DFT results

compound & case & functional & vibrational frequency of B in the fixed host (lowest of three modes) [cm⁻¹] & vibrational frequency of B in the fixed host (middle of three modes) [cm⁻¹] & vibrational frequency of B in the fixed host (highest of three modes) [cm⁻¹] \\
\hline
B in a subsurface interstitial site of TiN(100) & B: 1.4 at./nm², strongest-binding site ≤ 2.15 Å deep & rev-vdW-DF2 & 635 & 712 & 807 \\
B adatom on the ferromagnetic Ni(100) surface & 1.8 B atoms per nm², energetically preferred site & rev-vdW-DF2 & 332 & 624 & 624 \\